First-principles data

Calculations on Na₂ZnPt₂O₆ in C2/m with DFT-r2SCAN yield an enthalpy of formation of -1.23 eV per atom.
Calculations on C₁₀H₁₃CuN₃O₆ in P1̄ with r2SCAN+rVV10 yield an enthalpy of formation of -0.40 eV per atom.
With r2SCAN+rVV10, we obtain for TlCu₂Br₃ in Cmcm an enthalpy of formation of -0.53 eV per atom.
With r2SCAN+rVV10, we obtain for La7RuBr12 in R-3 an enthalpy of formation of -1.90 eV per atom.
With DFT-r2SCAN, we obtain for TiAgZn4 in P6/mmm an enthalpy of formation of -0.12 eV per atom.
With DFT-r2SCAN, we obtain for ScHfPt₆ in P4/mmm an enthalpy of formation of -1.15 eV per atom.
With r2SCAN+rVV10, we obtain for Sr₂CdP₂ in Cmc2₁ an enthalpy of formation of -1.10 eV per atom.
Calculations on TiNb₂AuN in P4/mmm with DFT-r2SCAN yield an enthalpy of formation of -0.78 eV per atom.
Calculations on SrSb₂Se₄ in Cmcm with r2SCAN+rVV10 yield an enthalpy of formation of -0.84 eV per atom.
With r2SCAN+rVV10, we obtain for RbAgBeBr₄ in P2₁/m an enthalpy of formation of -1.20 eV per atom.
Calculations on BaSrZnTe₃ in Pnma with r2SCAN+rVV10 yield an enthalpy of formation of -1.52 eV per atom.
With r2SCAN+rVV10, we obtain for C15H19NO3S in P-1 an enthalpy of formation of -0.20 eV per atom.
With DFT-r2SCAN, we obtain for VCoNi₁₄ in Amm2 an enthalpy of formation of -0.01 eV per atom.
Calculations on K₂InPuBr₆ in P2₁/c with r2SCAN+rVV10 yield an enthalpy of formation of -1.71 eV per atom.
With r2SCAN+rVV10, we obtain for C2H10As2N2O4 in C2/c an enthalpy of formation of -0.63 eV per atom.
With DFT-r2SCAN, we obtain for RbNa₂AsO₄ in I4̄2m an enthalpy of formation of -1.87 eV per atom.
With DFT-r2SCAN, we obtain for Rb₂BiPaO₆ in Fm3̄m an enthalpy of formation of -2.33 eV per atom.
With DFT-r2SCAN, we obtain for GdRh₃B₂ in P6/mmm an enthalpy of formation of -0.75 eV per atom.
With DFT-r2SCAN, we obtain for ScAl₇ in Fm3̄m an enthalpy of formation of -0.18 eV per atom.
Calculations on Hf₄InGe₇ in I4̄m2 with DFT-r2SCAN yield an enthalpy of formation of -0.44 eV per atom.
With DFT-r2SCAN, we obtain for Zn₂P₃Cl in C2/c an enthalpy of formation of -0.55 eV per atom.
With r2SCAN+rVV10, we obtain for tungsten(IV) telluride in P6̄m2 an enthalpy of formation of -0.07 eV per atom. When WTe2 (Pmn21) is measured, the formation enthalpy is -38 kJ/mol, or -0.131 eV/atom (single crystal, 298.15 K, fluorine combustion calorimetry).
With DFT-r2SCAN, we obtain for Mo2NiPt in Pmmn an enthalpy of formation of -0.17 eV per atom.
Calculations on Ba₃Zn₂Sb₂As₂ in C2/m with r2SCAN+rVV10 yield an enthalpy of formation of -0.97 eV per atom.
With DFT-r2SCAN, we obtain for Ta₂Be₃Al in P6₃/mmc an enthalpy of formation of -0.32 eV per atom.
Calculations on BaAgSbSe₃ in C2/c with r2SCAN+rVV10 yield an enthalpy of formation of -0.98 eV per atom.
Calculations on Tl₃Bi₂InTe₆ in C2/m with r2SCAN+rVV10 yield an enthalpy of formation of -0.36 eV per atom.
With DFT-r2SCAN, we obtain for Hf2PdAl in P4/nmm an enthalpy of formation of -0.53 eV per atom.
With DFT-r2SCAN, we obtain for Ca₂MnSe₃ in Pnma an enthalpy of formation of -1.77 eV per atom.
With DFT-r2SCAN, we obtain for Sc3AgGa3 in C2/m an enthalpy of formation of -0.57 eV per atom.
With DFT-r2SCAN, we obtain for NaLi₃Zn₄F₁₂ in Im3̄ an enthalpy of formation of -2.78 eV per atom.
Calculations on La₂Pd₃AuP₄ in P4̄m2 with DFT-r2SCAN yield an enthalpy of formation of -0.98 eV per atom.